DFT results

(111) Co2GeLi surface (Fm-3m), half a plane of Li termination above Co by DFT-r2SCAN => perpendicular relaxation of the outermost lithium atoms away from the slab's central plane 0.27 Å
CaAl2O4 (P21/m), (010) surface, ending in CaAl2O4 over CaAl2O4 by DFT-r2SCAN => perpendicular relaxation of the outermost calcium atoms away from the slab's central plane 0.04 Å, perpendicular relaxation of the outermost oxygen atoms away from the slab's central plane 0.03 Å
(10-11) Al2MgSi2 surface (P-3m1), Al termination above Si by DFT-r2SCAN => perpendicular relaxation of the outermost aluminum atoms away from the slab's central plane -0.28 Å
(100) pyrochlore yttrium dititanate surface (Fd-3m), half a plane of Y2Ti2 termination above O by DFT-r2SCAN => perpendicular relaxation of the outermost yttrium atoms away from the slab's central plane 0.01 Å, perpendicular relaxation of the outermost titanium atoms away from the slab's central plane -0.48 Å
(10-10) Ba3O9WY2 surface (P-3m1), half a plane of O termination above BaY by DFT-r2SCAN => perpendicular relaxation of the outermost oxygen atoms away from the slab's central plane 0.33 Å
CuTiF6 (copper(II) hexafluorotitanate) (P-1), (001) slab, half a plane of Cu termination above 3 F by DFT-r2SCAN => perpendicular relaxation of the outermost copper atoms away from the slab's central plane -2.24 Å
Gd2CCl (R-3m), (01-12) surface, ending in Gd over CCl by DFT-r2SCAN => perpendicular relaxation of the outermost gadolinium atoms away from the slab's central plane -0.11 Å
MgHg2Se3 (Imm2), (100) surface, ending in MgHg2Se3 over MgHg2Se3 by r²SCAN+rVV10 => perpendicular relaxation of the outermost mercury atoms away from the slab's central plane -0.58 Å, perpendicular relaxation of the outermost magnesium atoms away from the slab's central plane -0.51 Å
(100) BaF2Fe2O7P2 surface (Pmmn), half a plane of Fe termination above 2 O by r²SCAN+U => perpendicular relaxation of the outermost iron atoms away from the slab's central plane -0.56 Å
(110) Bi2CuKS4 surface (Cmc21), S termination above Bi by DFT-r2SCAN => perpendicular relaxation of the outermost sulfur atoms away from the slab's central plane 0.01 Å
BaZnO2 (Cmcm), (130) surface, ending in Zn over Ba by DFT-r2SCAN => perpendicular relaxation of the outermost zinc atoms away from the slab's central plane -0.44 Å
CaIrIn4 (Pmma), (001) surface, ending in Ca over 2 In by DFT-r2SCAN => perpendicular relaxation of the outermost calcium atoms away from the slab's central plane -0.20 Å
(01-11) AlCo2Si2 surface (P-3m1), Si termination above Co by DFT-r2SCAN => perpendicular relaxation of the outermost silicon atoms away from the slab's central plane -0.32 Å
(100) Rh2Yb surface (Fd-3m), half a plane of Rh termination above Yb by DFT-r2SCAN => perpendicular relaxation of the outermost rhodium atoms away from the slab's central plane -0.17 Å
Tm3Fe4Ge4 (Immm), (011) surface, ending in Tm over Fe by DFT-r2SCAN => perpendicular relaxation of the outermost thulium atoms away from the slab's central plane -0.01 Å
(101) Cs2F6KTi surface (Immm), half a plane of K termination above Cs by r²SCAN+U (remark: The ionisation energy lies outside the usual range, so it may be wrong) => perpendicular relaxation of the outermost potassium atoms away from the slab's central plane -0.07 Å
(102) AgCuIn2S4 surface (I-42m), S termination above AgCuIn2S2 by DFT-r2SCAN => perpendicular relaxation of the outermost sulfur atoms away from the slab's central plane -0.03 Å
(100) CaIn2Rh2 surface (P4/mbm), half a plane of Ca termination above RhIn by DFT-r2SCAN => perpendicular relaxation of the outermost calcium atoms away from the slab's central plane -0.18 Å
(10-110) C4NZr5 surface (R-3m), C4NZr5 termination above C4NZr5 by DFT-r2SCAN => perpendicular relaxation of the outermost carbon atoms away from the slab's central plane -0.01 Å, perpendicular relaxation of the outermost nitrogen atoms away from the slab's central plane -0.10 Å
AgBiS2 (silver bismuth sulphide) (R-3m), (01-12) slab, half a plane of S termination above AgBi by DFT-r2SCAN => perpendicular relaxation of the outermost sulfur atoms away from the slab's central plane -0.32 Å
(010) As2Ba2Mg surface (Cmc21), Ba termination above As by r²SCAN+rVV10 => perpendicular relaxation of the outermost barium atoms away from the slab's central plane -0.25 Å
Sr2Hf3O8 (C2/m), (110) surface, ending in O over O and Sr by DFT-r2SCAN => perpendicular relaxation of the outermost oxygen atoms away from the slab's central plane -0.20 Å
(10-10) Al2ErGe2 surface (P-3m1), half a plane of Er termination above AlGe by DFT-r2SCAN => perpendicular relaxation of the outermost erbium atoms away from the slab's central plane -0.36 Å
RbNiBr3 (rubidium nickel tribromide) (P63/mmc), (21-30) slab, half a plane of Ni termination above 2 Br by r²SCAN+U+rVV10 => perpendicular relaxation of the outermost nickel atoms away from the slab's central plane -0.52 Å
(0001) S3Sb4 surface (R-3m), Sb termination above Sb and S by r²SCAN+rVV10 => perpendicular relaxation of the outermost antimony atoms away from the slab's central plane 0.13 Å
MoMn2P12 (C2/c), (10-1) surface, ending in P over 3 P by DFT-r2SCAN => perpendicular relaxation of the outermost phosphorus atoms away from the slab's central plane 0.12 Å
(210) Ba2MgO6Se surface (Fm-3m), half a plane of Ba2O2 termination above O by DFT-r2SCAN => perpendicular relaxation of the outermost barium atoms away from the slab's central plane -0.11 Å, perpendicular relaxation of the outermost oxygen atoms away from the slab's central plane 0.05 Å
(11-1) beta-copper(II) diphosphate surface, O termination above O by DFT-r2SCAN => perpendicular relaxation of the outermost oxygen atoms away from the slab's central plane -0.48 Å
Ba2LaAlSe5 (Cmc21), (100) surface, ending in Ba2LaAlSe5 over Ba2LaAlSe5 by r²SCAN+rVV10 => perpendicular relaxation of the outermost barium atoms away from the slab's central plane -0.22 Å, perpendicular relaxation of the outermost lanthanum atoms away from the slab's central plane -0.09 Å, perpendicular relaxation of the outermost aluminum atoms away from the slab's central plane -0.56 Å
(001) CaGeMn surface (P4/nmm), Ca termination above Ge by DFT-r2SCAN => perpendicular relaxation of the outermost calcium atoms away from the slab's central plane -0.04 Å
(100) BLiO3Sr surface (P21/c), O termination above Li by DFT-r2SCAN => perpendicular relaxation of the outermost oxygen atoms away from the slab's central plane -0.24 Å
SiTe2 (silicon ditelluride) (I-42d), (001) slab, half a plane of Te termination above Si by r²SCAN+rVV10 => perpendicular relaxation of the outermost tellurium atoms away from the slab's central plane 0.14 Å